strained cells' stresses (r²SCAN+U) predicts that CaCu2O4 [I41/a] has a longitudinal (P-wave) modulus fed into AMSET of 209 GPa.